In3Al3P2Sb4 (space group P3m1) by PET-OMat-S (machine-learned potential) => elastic stiffness constant C44 22.42 GPa, Poisson's ratio (Hill) 0.278, empirically estimated Vickers hardness 3.713 GPa